Simulation summary

## Au(110)/BiScO₃(010)
r2SCAN+rVV10 results
remark: this method failed a lab check: work of separation
ideal work of separation: 1.04 J/m²